Calculated properties

At the rev-vdW-DF2 level, (CH3)2NNH2(ads) → CH3N(CH2)NH2(ads) + H(ads) on Mo(110) at a CO precoverage of 10.7 nm⁻² (cell cross-section 1.12 nm^2) (remark: this method missed its lab check on clean surfaces' barriers; the barrier may be too high, as the path starts above the reactants' lowest state; further bonds break past the saddle) shows an E_a from the adsorbed reactant of 1.05 eV and a ΔE_TS relative to the clean surface (gas-phase reference for both) of 1.28 eV.
At the PBEsol level, Hf0.5Zr0.5O2 (polar orthorhombic Pca2₁) doped with Ba on 6.25% of the cation sublattice and charge-balanced by vacancies on 3.12% of O sites (in-plane lattice fixed to the polar phase's (001) plane at +2% biaxial strain, most stable orientation of this phase, one Hf15Zr15Ba2O62 special quasirandom structure) (remark: not checked against measurements) shows a relative energy with respect to the ferroelectric Pca2_1 film of -17.6 meV per formula unit.
At the rev-vdW-DF2 level, Sc in place of one Al atom in the top plane of the Al-terminated NiAl(100) surface (remark: this method missed its lab check on pure metals; the clean slab may be magnetic) shows a substitutional energy of Sc at the Al site (μ_Sc and μ_Al from the pure solids) of -0.74 eV.
At the r²SCAN+rVV10 level, the band of the bend of OH bonded to two Hf (the higher in wavenumber of 2 such; 2 modes per cell) at the reacting site before the step O-H* + SiH3(NSi2H6) → O-SiH3* + disilazane on hydroxylated monoclinic HfO2(-111) with terminal and bridging OH densities of 2.3 and 2.3 nm⁻² respectively (supercell cross-section 1.3 nm²) (remark: such values missed their lab check in r2SCAN+rVV10) shows a position of the band's lowest-lying mode in the harmonic approximation of 1081 1/cm and a maximum harmonic wavenumber among the band's modes of 1089 1/cm.
According to r²SCAN+rVV10//rev-vdW-DF2, the reaction H2O* → OH* + H* on Si-terminated PtSi(011) (axes b < a < c) precovered with 7.6 O per nm² (cell cross-section 1.58 nm^2) (remark: the same calculation in rev-vdW-DF2 missed its lab check on clean surfaces' barriers; the surface itself rearranges; the layer rearranges into a lower form than its reference; the layer has a lower arrangement that the search missed; counts from the reactant's rearranged layer; may include a further rebuilding of the surface) has an E_a from the adsorbed reactant of 0.66 eV.
At the r²SCAN with semicore states level, a Zn atom (bonded to 4 O at 1.91 to 2.07 Å) in amorphous In-Ga-Zn oxide (In:Ga:Zn = 2:1:3) (defect-free, quenched sample 3) (remark: such values missed their lab check; a learned potential made the glass; the sign means little, as η is near 1) shows a ⁶⁷Zn NQCC (C_Q) of 18.7 MHz.
At the PBEsol + non-self-consistent spin-orbit coupling on rescaled r²SCAN geometries level, a free-standing 1.14 nm thick (110) film of WSi2 (I4/mmm) (5 atomic layers, with 5.6 N atoms/nm² adsorbed in an ordered layer on the top face, 300 K, current along [1-1-1]) (remark: not checked against measurements) shows a ballistic conductance per unit width of 6.03 G₀/nm, a Sharvin conductance per unit cross section G_Sh/A of 0.412 ×10¹⁵ S/m², a ballistic conductance per area normalized to the bulk value of 2.52, a conductivity relative to bulk at the same constant relaxation time of 1.02 and a ballistic conductance normalised by that of the bare film for the same transport direction of 1.02.
At the PBEsol level, the band of the C-C stretch of CH bonded to two C and Ru (mixed with the bend of CH bonded to two C and Ru; the 3rd highest in wavenumber of 3 such; 2 modes per cell) at the reacting site after the step Si-H* + Ru(EtCp)(dmpd) → Si-Ru(EtCp)* + Hdmpd (dmpd = 2,4-dimethylpentadienyl) on H/Si(100)-(2×1) at 1 ML coverage (one H on each dimerized Si) (supercell cross-section 1.2 nm²) (remark: the product may have lower forms) shows a ⟨d⟩ of the stretching bonds of 1.442 Å.
According to r2SCAN, a C antisite on the Si site complexed with a F-on-C substitution in 4H-silicon carbide (4H polytype, charge -3, on the Si site with 4 C at 1.89 to 1.90 Å, atom: C with 1 F at 1.42 Å and 3 Si at 1.86 to 1.87 Å, 1.4 Å from the defect) has a ground-state q_Bader(C) of -1.50 e and a Bader charge difference Δq of C (defective minus pristine crystal) of 1.23 e.
At the rev-vdW-DF2//r²SCAN+rVV10 level, the reaction N2H4 → NHNH2* + H* (dissociative adsorption) on bare GaN(10-10) surface (periodic surface cell, 0.99 nm²) (remark: not checked against measurements) shows a precursor-state adsorption energy before reaction (negative = bound) of -1.97 eV, a reaction energy ΔE, separated reactants → product of -2.38 eV and an E(product, best site found) − E(separated reactants) of -2.84 eV.
At the LAK on r²SCAN geometries level, an O atom (bonded to 1 In and 2 Ga; 2.86 Å from the defect) at an O vacancy with one H 3.2 Å away (charge -1; as H on metal; the missing O was bonded to 3 In and 1 Ga; the metals nearest to the vacant site are Zn at 1.4 Å, In at 1.8 Å, In at 2.3 Å, Ga at 3.0 Å and Ga at 3.5 Å) in low-density non-crystalline InGaZnO4 (mass density 5.53 g/cm³) (remark: such values missed their lab check; a learned potential made the glass; metals trap two of the electrons, and in HSE06 such forms are almost never as stable as charge +1; includes a lasting rearrangement of the glass) shows a nuclear quadrupole coupling constant C_Q of ¹⁷O of 3.49 MHz.
According to r2SCAN, an O atom (bonded to 2 In and 1 Ga; 3.15 Å from the defect) at an O vacancy holding one H (charge +1; as H on metal; the missing O was bonded to 3 In; nearest metals In at 2.1 Å, In at 2.2 Å, In at 2.9 Å, In at 3.7 Å and In at 3.7 Å) in amorphous In-Ga-Zn oxide (In:Ga:Zn = 4:1:1) (remark: not checked against measurements; a learned potential made the glass; without the cell's charged background, about 0.2 eV higher per unit of positive charge; with the core hole its sign may differ) has an O 1s binding energy shift in the initial-state approximation, relative to the O mean in the pristine film of -0.47 eV and an initial-state oxygen 1s core-electron binding energy minus that of the same atom without the defect of -0.03 eV.
According to HSE06, an Y-on-Al substitution in ordered Ga0.25Al0.75P (P-43m) (alloy with an ordered atomic arrangement) has an only stable charge state q of 0.00 e.
At the PBE0-D3(BJ) level, gaseous CH2CHNCCH2 shows a shortest C-H bond length of 1.080 Å, a longest C-H bond length of 1.09 Å, a shortest C-C bond length of 1.300 Å, a longest carbon-carbon bond length of 1.33 Å, a shortest C-N bond length of 1.220 Å and a longest C-N bond length of 1.40 Å.
At the HSE06 level, C on N's site next to C on N's site in BN (F-43m) (charge +1, spin 1/2, about C2v symmetry, nucleus: B with 3 N at 1.51 to 1.53 Å, 1.93 Å from the atom with the most spin, mean of 2 alike) (remark: in a test radical the isotropic part was over 25% off the all-electron value) shows an isotropic hyperfine parameter a for ¹¹B of -2.32 MHz and a dipolar hyperfine coupling T of ¹¹B (A∥ = a_iso + 2T) of 4.15 MHz.
At the harmonic transition-state theory on r²SCAN+rVV10//rev-vdW-DF2 level, the reaction CH2CO* → CH2* + CO* on Al/Ru-terminated RuAl(110) (remark: the same calculation in rev-vdW-DF2 missed its lab check on barriers; the saddle is mainly another motion than the bond's breaking; the slab's lower magnetic state isn't used) shows a log10(k_f/s⁻¹) at 200 °C of 6.0, a log10(k_f/s⁻¹) at 300 °C of 7.3, a log10(k_f/s⁻¹) at 400 °C of 8.2, a log10 of the backward rate constant in site⁻¹ s⁻¹ at 300 °C and unit coverages of -0.6 and a log10 of the probability of reaction per surface impingement from the gas at 300 °C of 0.0.
At the PBE0-D3(BJ)//ωB97X-D3(BJ) level, the gas-phase dissociative ionization e⁻ + ScPhCl2 → ScCl2 + Ph⁺ + 2 e⁻ (remark: not checked against measurements) shows a thermodynamic threshold energy at 0 K of 11.70 eV.
At the LAK on r²SCAN geometries level, an O atom (bonded to 4 Zn at 1.98 to 2.05 Å) in amorphous gallium-zinc oxide (1:5 Ga:Zn) (quenched, defect-free, sample ID 3) (remark: such values missed their lab check; a learned potential made the glass) shows a nuclear quadrupole coupling constant C_Q of ¹⁷O of -1.66 MHz.
According to r²SCAN+rVV10 on rescaled rev-vdW-DF2 geometries, Cu(110) with subsurface interstitial H (H: 1.8 at./nm², strongest-binding site 2.15–4.3 Å deep) has an E_abs = E(host + H) − E(host) − ½ E(H2, gas) of 0.45 eV.
At the LAK on r²SCAN geometries level, an O atom (bonded to 4 In at 2.13 to 2.32 Å) (the lower in coupling of 2 such) in amorphous indium-gallium oxide (2:1 In:Ga) (quenched, defect-free, sample ID 3) (remark: such values missed their lab check; a learned potential made the glass) shows a nuclear quadrupole coupling constant C_Q of ¹⁷O of 2.01 MHz.
At the r²SCAN+rVV10 level, an isolated Cu adatom on Al(111) with 25% Ir in the top layer (remark: not checked against measurements; a lower route may have been missed; a lower site may have been missed; the adatom is metastable, as it's lower once it enters or rearranges the surface; it may sink or react before it hops; the adatom is partly embedded, or the surface buckles under it; probably depends on the cell's size; the added element's arrangement is assumed) shows a lowest hopping diffusion barrier of 1.742 eV.
At the r2SCAN level, vacancy-assisted La migration in Nb4N3 (I4/mmm) (substitutional on the Nb site, paired with V_Nb) (remark: not checked against measurements) shows a vacancy–solute binding energy, positive for attraction of 0.11 eV.
At the LAK ΔSCF on r²SCAN geometries level, a Zn atom (neighbours O at 1.94, 1.97, 2.05 and 2.49 Å; H at 1.73 Å; nearest metal Ga at 2.87 Å; 1.73 Å from the defect) at an O vacancy holding two H (charge 0; as two H on metals; the missing O was bonded to 2 In and 1 Ga; nearest metals In at 1.8 Å, Ga at 2.0 Å, In at 2.9 Å, Zn at 3.1 Å and In at 3.3 Å) in amorphous In-Ga-Zn oxide (In:Ga:Zn = 3:1:1) (remark: not checked against measurements; a learned potential made the glass; includes a lasting rearrangement of the glass) shows a Zn 2p core-level binding energy shift relative to the Zn average in the defect-free film of -0.01 eV.
According to PBEsol, the band of the antisymmetric Ru-C stretch of C bonded to O and Ru (one mode per cell) at the reacting site before the step O-Ru(C5H5)(CO)2* + H2O → O-Ru(OH)(CO)2* + CpH (earlier: RuCpEt(CO)2 binds at O-H and loses Et as C2H6) on hydroxylated α-cristobalite SiO2(101) (single silanols, 4.9 OH/nm²) (supercell cross-section 1.6 nm²) has a ⟨d⟩ of the stretching bonds of 1.854 Å.